* gas-phase reaction CF2CCHCCF → CFCCHCCF + F: a collision-limit estimate on r²SCAN-D4//PBE0-D3(BJ) with Lindemann falloff (remark: not checked against measurements) common logarithm of an upper bound to k in s⁻¹ at 300 °C, N₂ bath gas at 100 Pa -23.2
* CF₂ on bare, buckled-dimer Si₀.₅Ge₀.₅(100) with p(2×2) periodicity, molecular adsorption, coverage 0.82 nm⁻²: ωB97M-V//r²SCAN+rVV10 (remark: the same calculation in r2SCAN+rVV10 missed its lab check; one random arrangement of the alloy) ΔE_ads (negative means binding) -1.90 eV